Computed values

Crystal & Space group & Case & Theory & Lattice thermal conductivity κ_L [W m⁻¹ K⁻¹] & Phonon thermal conductivity of the isotopically pure crystal [W m⁻¹ K⁻¹] & κ_lat (grain size 100 nm) [W m⁻¹ K⁻¹] & Lattice thermal diffusivity (D_lat) [mm²/s] & Volumetric specific heat at constant volume [MJ/(m³ K)] & Heat-capacity-weighted mean anharmonic linewidth relative to frequency (%) \\
\hline
Ba2AlGeP & P21/m & at 600 K & r2SCAN+rVV10 & 1.1 & 1.1 & 0.88 & 0.86 & 1.26 & 3.7 \\